Task: estimate the HISS result for Lu substituting for Nb in beta-Nb2C (P-31m) (1 in 18).
Answer: density of states within about 0.4 eV of the Fermi energy 0.371 states/eV per atom

Q: What does r2SCAN+SOC give for a neutral Zr monovacancy (site 1 of 2) in ordered Zr0.75Ti0.25N (I4/mmm) (32-atom cell)?
A: The density of states within about 0.4 eV of the Fermi energy is 0.336 states/eV per atom.

Q: What does HSE06 give for neutral interstitial B in PuOsB4 (Cmmm) (24-atom cell) (remark: not the ground state)?
A: The density of states within about 0.4 eV of the Fermi energy is 0.166 states/eV per atom, the spin polarization around the Fermi energy is 3.22 %, the net magnetic moment of the simulation cell (spin only) is 19 μ_B and the maximum local spin moment is 4.399 μ_B.

Task: estimate the PBEsol result for Pb substituting for Ge in Ti2TaGe (P4/mmm) (1 in 8).
Answer: density of states within about 0.4 eV of the Fermi energy 0.816 states/eV per atom

Task: estimate the r2SCAN+SOC result for a neutral C vacancy (site 1 of 2) in TiTaC (R3m) (24-atom cell).
Answer: density of states within about 0.4 eV of the Fermi energy 0.602 states/eV per atom

Task: estimate the PBEsol result for Co3Al (I4/mmm) (remark: doubtful).
Answer: density of states within about 0.4 eV of the Fermi energy 1.174 states/eV per atom

Task: estimate the LDA result for a Cl-for-P substitution (9-fold site) in MgCo6P4 (P-6m2) (1 in 12).
Answer: density of states within about 0.4 eV of the Fermi energy 0.657 states/eV per atom

Task: estimate the r2SCAN+rVV10 result for a neutral Fe-on-Nb antisite defect in NbFeNiGa (I-4m2) (32-atom cell) (remark: doubtful: the cells may be in different spin or electronic states, so their differences needn't come from the stated change).
Answer: density of states within about 0.4 eV of the Fermi energy 0.730 states/eV per atom and net magnetic moment of the simulation cell (spin only) 17.88 μ_B

Q: What does vdW-DF2 give for an Al-for-Sn substitution in TiRuIrSn (I-4m2) (1 in 8)?
A: The density of states within about 0.4 eV of the Fermi energy is 0.396 states/eV per atom.

Q: What does HSE06 give for a Zn-for-Cr substitution in C11b Cr2Al (1 in 18)?
A: The density of states within about 0.4 eV of the Fermi energy is 0.428 states/eV per atom.

Task: estimate the r2SCAN result for ordered YAs0.75Sb0.25 (Cmmm).
Answer: density of states within about 0.4 eV of the Fermi energy 0.100 states/eV per atom

Q: What does r2SCAN give for a Pd-for-Pt substitution (4-fold site) in YPt4Ga2Al (R-3m) (1 in 16)?
A: The density of states within about 0.4 eV of the Fermi energy is 0.273 states/eV per atom.